Calculations on HCOOH* dissociating to CHOH* + O* on Ru(0001) at 1.9 chd/nm² (1.59 nm² cell, chd: 1,3-cyclohexadiene) with r²SCAN+rVV10//rev-vdW-DF2 (remark: the same calculation in rev-vdW-DF2 missed its lab check on clean surfaces' barriers; an adsorbed state may be short-lived) yield a reverse barrier referenced to the products adsorbed separately of 1.50 eV.
With optB88-vdW//rev-vdW-DF2, we obtain for the splitting of surface-bound HCN into surface-bound CN and H on the Al/Ir-terminated (110) face of IrAl already carrying 15.6 adsorbed aluminum atoms per square nanometer (1.02 nm² cell) (remark: the same calculation in rev-vdW-DF2 missed its lab check on clean surfaces' barriers; the surface itself rearranges) a reverse barrier referenced to the products adsorbed separately of 1.03 eV.
Calculations on the Si2H6* → SiH3SiH2* + H* step on Si-terminated t-WSi2(112) at a CH3 precoverage of 4.8 nm⁻² (1.24 nm² cell) with RPBE//rev-vdW-DF2 (remark: the layer rearranges into a higher form than its reference, and a lower one may exist) yield a reverse barrier referenced to the products adsorbed separately of 0.34 eV.
With rev-vdW-DF2, we obtain for the Si3H8* + F* → SiH3SiH2SiH2* + HF* step on Si-terminated TaSi2(10-12) bearing a F precoverage of 15.7 atoms per nm² (1.53 nm² cell) (remark: this method missed its lab check on clean surfaces' barriers; the surface itself rearranges; the layer rearranges into a lower form than its reference; the layer has a lower arrangement that the search missed; the barrier may be far too high, as the path may not begin at the reactant's lowest pose; the layer rearranges into a higher form than its reference, and a lower one may exist; the search may have missed a lower arrangement of the layer; may include a further rebuilding of the surface) a reverse barrier referenced to the products adsorbed separately of 1.92 eV.
With rev-vdW-DF2, we obtain for NiCl2* → NiCl* + Cl* on δ-Ni2Si(100) (b < a < c), Ni-terminated, 13.4 Si nm⁻² precoverage (1.05 nm² cell) (remark: this method missed its lab check on clean surfaces' barriers; the surface itself rearranges; the saddle is mainly another motion than the bond's breaking) a reverse barrier referenced to the products adsorbed separately of 0.78 eV.
Calculations on AlH(CH3)2(ads) → AlH(CH3)(ads) + CH3(ads) on the Al-terminated (110) surface of Al3Ta at a N(CH3)2 precoverage of 3.6 nm⁻² (1.4 nm² cell) with optB88-vdW//rev-vdW-DF2 (remark: the same calculation in rev-vdW-DF2 missed its lab check on clean surfaces' barriers; an adsorbed state may be short-lived; the layer rearranges into a higher form than its reference, and a lower one may exist; only an estimate, as no saddle converged) yield a reverse barrier referenced to the products adsorbed separately of 0.82 eV.
With rev-vdW-DF2, we obtain for SiHCl3* dissociation to SiHCl2* and Cl* on the Co/Si-terminated CoSi(100) surface at a preadsorbed PF3 coverage of 4.3 nm⁻² (1.17 nm² cell) (remark: this method missed its lab check on clean surfaces' barriers; the saddle has no imaginary mode on a rigid slab; an earlier saddle may be higher) a reverse barrier referenced to the products adsorbed separately of 1.79 eV and a transition-state energy relative to the gas-phase reactant of 0.70 eV.
With optB88-vdW//rev-vdW-DF2, we obtain for the reaction MoBr2* → MoBr* + Br* on Si-terminated tetragonal MoSi2(112) precovered with 12.1 O per nm² (1.24 nm² cell) (remark: the same calculation in rev-vdW-DF2 missed its lab check on clean surfaces' barriers; the surface itself rearranges; the layer rearranges into a higher form than its reference, and a lower one may exist; the layer has a lower arrangement that the search missed; the saddle has no imaginary mode on a rigid slab; may include a further rebuilding of the surface) a reverse barrier referenced to the products adsorbed separately of 0.96 eV.
With RPBE//rev-vdW-DF2, we obtain for the reaction AlH(CH3)2* → AlH(CH3)* + CH3* on Al/Sc-terminated Al3Sc(111) precovered with 8.6 CH3 per nm² (1.16 nm² cell) (remark: the layer rearranges into a higher form than its reference, and a lower one may exist) a reverse barrier referenced to the products adsorbed separately of 0.51 eV.
Calculations on Si2H6* → 2 SiH3* on (CH3)3CN-precovered Mo(110) (1.7 (CH3)3CN/nm²) (1.75 nm² cell) with RPBE//rev-vdW-DF2 (remark: an adsorbed state may be short-lived; the path may rise further; only an estimate, as no saddle converged; further bonds break past the saddle) yield a reverse barrier referenced to the products adsorbed separately of 4.63 eV.
Calculations on the reaction SiH3CH3* → CH3* + SiH3* on Si-terminated C54-TiSi2(111) precovered with 1.7 C6H6 per nm² (1.82 nm² cell) with optB88-vdW//rev-vdW-DF2 (remark: the same calculation in rev-vdW-DF2 missed its lab check on clean surfaces' barriers) yield a reverse barrier referenced to the products adsorbed separately of 0.75 eV and a transition-state energy relative to the gas-phase reactant of 0.38 eV.
With r²SCAN+rVV10//rev-vdW-DF2, we obtain for the reaction Ir(MeCp)(cod)* → Ir(cyclo[CCH2CH2CHCHCH2CH2CH])(MeCp)* + H* on Ir(111) precovered with 5.0 O per nm² (1.61 nm² cell, cod: 1,5-cyclooctadiene) (remark: the same calculation in rev-vdW-DF2 missed its lab check on clean surfaces' barriers; an adsorbate's ring lies on the surface, and has nearly left its metal) a reverse barrier referenced to the products adsorbed separately of 2.98 eV.
Calculations on the elementary step AlH(CH3)2* → Al(CH3)2* + H* on the Al termination of Al3Ti(110) at 15.0 nm⁻² F precoverage (1.4 nm² cell) with rev-vdW-DF2 (remark: this method missed its lab check on clean surfaces' barriers; the surface itself rearranges; the layer has a lower arrangement that the search missed; the saddle has no imaginary mode on a rigid slab; may include a further rebuilding of the surface) yield a reverse barrier referenced to the products adsorbed separately of 1.57 eV.
With r²SCAN+rVV10//rev-vdW-DF2, we obtain for the elementary step Si2H6* → SiH3SiH2* + H* on the Si termination of NbSi2(10-12) at 6.5 nm⁻² Br precoverage (1.53 nm² cell) (remark: the same calculation in rev-vdW-DF2 missed its lab check on clean surfaces' barriers; the surface itself rearranges; the layer rearranges into a higher form than its reference, and a lower one may exist; an adsorbed state may be short-lived; the saddle has no imaginary mode on a rigid slab; DFT didn't follow the whole path) a reverse barrier referenced to the products adsorbed separately of 1.18 eV.
Calculations on the reaction O2* → 2 O* on Rh(211) precovered with 1.7 (EtCp) per nm² (1.78 nm² cell) with optB88-vdW//rev-vdW-DF2 (remark: the same calculation in rev-vdW-DF2 missed its lab check on clean surfaces' barriers) yield a reverse barrier referenced to the products adsorbed separately of 2.82 eV.
Calculations on the Si3H8* + Cl* → SiH3SiH2SiH2* + HCl* step on Si-terminated Mo3Si(110) bearing a Cl precoverage of 8.9 atoms per nm² (1.35 nm² cell) with RPBE//rev-vdW-DF2 (remark: the surface itself rearranges; the layer rearranges into a higher form than its reference, and a lower one may exist; an adsorbed state may be short-lived; the barrier may be too high, as the path starts above the reactants' lowest state) yield a reverse barrier referenced to the products adsorbed separately of 4.53 eV.
Calculations on the reaction SiH2I2* → SiHI2* + H* on Si-terminated CoSi2(111) precovered with 2.7 Me-amd per nm² (1.49 nm² cell, Me-amd: N,N'-dimethylacetamidinate) with optB88-vdW//rev-vdW-DF2 (remark: the same calculation in rev-vdW-DF2 missed its lab check on clean surfaces' barriers; the layer rearranges into a lower form than its reference; the layer rearranges into a higher form than its reference, and a lower one may exist; the layer has a lower arrangement that the search missed; the barrier may be too low, as DFT didn't follow the whole path) yield a reverse barrier referenced to the products adsorbed separately of 1.29 eV.
With rev-vdW-DF2, we obtain for AlH(CH3)2* → Al(CH3)2* + H* on Rh-precovered Al/Rh-terminated RhAl(110) (15.8 Rh/nm²) (1.01 nm² cell) (remark: this method missed its lab check on clean surfaces' barriers; an adsorbed state may be short-lived; the top lies below the separated reactants or products) a reverse barrier referenced to the products adsorbed separately of -0.07 eV.
Calculations on SiH3Cl* dissociation to SiH3* + Cl* on the Si-terminated (011) surface of MnP-type RhSi, axes ordered b < a < c, with a precoverage of 12.6 Si per nm² (1.58 nm² cell) with RPBE//rev-vdW-DF2 (remark: the surface itself rearranges; the search may have missed a lower arrangement of the layer) yield a reverse barrier referenced to the products adsorbed separately of 1.55 eV.